Simulation summary

Within PET-OMat-S (machine-learned potential), a copper atom occupying a silver lattice site (CuAg) in Ag2AuCa4 [R-3m] (1 of 8 replaced) is found to have an energy of substitution of 0.56 eV. Within HSE12s, Ru4WTi3(11-20) [R-3m] (thickness t = 6.5 Å) is found to have an electronic density of states near the Fermi level (within about 0.2 eV) of 0.572 states/eV per atom. Within r2SCAN+D3(BJ), Cd substituting for V (site 2 of 2) in V2TiMoS8 [Pmm2] (1 in 4) is found to have an electronic density of states near the Fermi level (within about 0.4 eV) of 0.419 states/eV per atom, a spin polarization P close to the Fermi level of 42.80 %, a M_tot per cell of 5.28 μ_B and a largest single-site spin moment (m_max) of 0.996 μ_B. Within TPSS, a neutral scandium antisite on the tin site (ScSn) in Sn2Sc2Mg [P4/mbm] (calculated in a cell of 30 atoms) is found to have an electronic density of states near the Fermi level (within about 0.4 eV) of 0.667 states/eV per atom. Hf substituting for Nb (site 3 of 3) in Nb5V [C2/m] (1 in 20) was studied in GGA-PBEsol, where its cell parameter a equals 4.612 angstrom, its cell length b equals 13.62 angstrom, its lattice parameter c equals 3.237 angstrom, its mean dopant–neighbour distance over the 14 closest atoms equals 3.020 angstrom and its relative change in volume per atom equals 0.816 %. Ir5W4Ta [P4/mmm] was studied in PET-OMat-S (machine-learned potential), where its formation energy equals -0.34 eV atom⁻¹. Al9Mn3Si [P6_3/mmc] was studied in SOGGA (remark: doubtful: the moment doesn't fit the electron count, so bands are partly filled on this k-mesh), where its largest single-site spin moment (m_max) equals 1.024 μ_B. A neutral native silicon interstitial (Si_{i}) in AgLaCaSi3 [Fmmm] (calculated in a cell of 24 atoms) was studied in HSE, where its electronic density of states near the Fermi level (within about 0.4 eV) equals 0.317 states/eV per atom. Within HSE12s+SOC, Ga5MgPt4 [Cm] is found to have an electronic density of states near the Fermi level (within about 0.4 eV) of 0.220 states/eV per atom. Within GGA-PBEsol, an arsenic atom occupying a selenium lattice site (AsSe) in Cu2BeSiSe4 [I-42m] (x_As = 5%) (remark: doubtful: the moment doesn't fit the electron count, so bands are partly filled on this k-mesh) is found to have a M_tot per cell of 0.637 μ_B and a largest single-site spin moment (m_max) of 0.080 μ_B. Within rev-vdW-DF2, Sb6Se4S2Te3 [P-1] is found to have an average electron effective mass of 0.13 m_e. Within GGA-PBEsol, a sulfur atom occupying a bismuth lattice site (SBi) in Ba2SrNBi [P2/m] (1 of 6 replaced) is found to have a theoretical energy of the lowest unoccupied state relative to the highest occupied state of 0.000 eV. Within GGA-PBEsol, the (0001) surface of CaAu3Zn3 [P63/m] (6.3 Å film) is found to have a theoretical VBM–CBM gap of 0.00 eV. Within GFN1-xTB (tight binding), a neutral W vacancy in NbWS3Se [Pm] (36-atom cell) is found to have an electronic density of states near the Fermi level (within about 0.4 eV) of 0.474 states/eV per atom. The (10-10) surface of Ta2IrAl3 [P63/mmc] (8.9 Å film) was studied in GGA-PBEsol, where its electronic density of states near the Fermi level (within about 0.2 eV) equals 0.462 states/eV per atom. Within HISS+SOC, InAu(10-10) [P6_3/mmc] (thickness t = 11.2 Å) is found to have a theoretical VBM–CBM gap of 0.00 eV. Experiment gives bulk InAu (phase not stated) a band gap of 0 eV (a metal, no gap). Co3Fe2Mn(010) [Cmmm] (thickness t = 12.0 Å) was studied in PET-OMat-S (machine-learned potential), where its E_surf equals 2.22 J m-2. Within WC, a neutral silicon antisite on the carbon site (SiC) (4-fold site) in Ge5Si5C2 [P3m1] (pure-element reservoirs, 36-atom supercell) (remark: doubtful: it includes the strain energy of another functional's geometry) is found to have an E_f of -2.09 eV. Within r²SCAN, Pd2Te2SeS(100) [P2_1] (thickness t = 18.3 Å) is found to have an E_vac − E_F of 4.93 eV. Within r²SCAN, an antimony atom occupying a tin lattice site (SbSn) in SnZn2Rh4Si [P4/mmm] (1 of 4 replaced) is found to have an energy of substitution of 0.52 eV. Within GGA-PBEsol, a neutral lutetium antisite on the radium site (LuRa) in MoLuRa2O6 [Fm-3m] (pure-element reservoirs, 40-atom supercell) is found to have an E_f of 2.10 eV. A neutral zirconium antisite on the yttrium site (ZrY) (6-fold site) in Zr2Y3N4 [P-3m1] (pure-element reservoirs, 36-atom supercell) was studied in r²SCAN, where its E_f equals 0.34 eV. Within optB88-vdW, a neutral vacancy on the gallium sublattice (VGa) (site 4 of 5) in Ga5InP2As4 [Cm] (pure-element reservoirs, 36-atom supercell) (remark: doubtful) is found to have an E_f of 3.00 eV. CaSrNI(11-20) [R-3m] (thickness t = 9.6 Å) was studied in PBEsol+D3(BJ) (remark: doubtful: it includes the strain energy of another functional's geometry), where its E_surf equals 1.01 J m-2. CuAg4 [Pmmm] was studied in r²SCAN, where its electronic density of states near the Fermi level (within about 0.2 eV) equals 0.247 states/eV per atom. Within HSEsol, CuCo5Ti4(110) [P4/mmm] (thickness t = 8.4 Å) (remark: doubtful: it includes the strain energy of another functional's geometry) is found to have an E_surf of 2.17 J m-2. A neutral Mo-on-Nb antisite in NbW4Mo5 [P4/mmm] (40-atom cell, from the pure elements) was studied in r2SCAN+SOC (remark: doubtful: it includes the strain energy of another functional's geometry), where its E_f equals 0.36 eV. Within r²SCAN, a neutral vacancy on the titanium sublattice (VTi) (site 1 of 3) in Ti3LiO6 [R3] (pure-element reservoirs, 40-atom supercell) is found to have an E_f of 3.70 eV. Within GGA-PBEsol, WNb(001) [P4/nmm] (thickness t = 19.4 Å) is found to have an E_vac − E_F of 3.96 eV. Ba4Mg4AsP3O2 [Amm2] was studied in GAM, where its formation energy equals -0.94 eV atom⁻¹. The (100) surface of Ba2HgSb2 [Cmc21] (9.7 Å film) was studied in GGA-PBEsol, where its electron affinity χ equals 2.81 eV. Within r²SCAN, Ga substituting for Zn (site 2 of 2) in Zn2SiO4 [R-3] (1 in 12) is found to have a cell parameter a of 13.95 angstrom, a lattice parameter c of 9.315 angstrom, a mean dopant–neighbour distance over the 4 closest atoms of 1.866 angstrom and a relative change in volume per atom of 0.559 %.